DFT results

Calculations on monoclinic sulfurous oxychloride [P21/c, #14] with r2SCAN+D4 yield a computed electronic band gap of 3.92 eV. With DFT-r2SCAN, we obtain for cubic LiRh2O4 [Fd-3m, #227] a formation energy from the elements of -1.23 eV per atom. With DFT-r2SCAN, we obtain for rhombohedral Cs4SnCl6 [R-3c, #167] a magnetic moment of 0.00 μB per atom. With DFT-r2SCAN, we obtain for cubic Ni2FeS4 [Fd-3m, #227] a computed electronic band gap of 0.00 eV.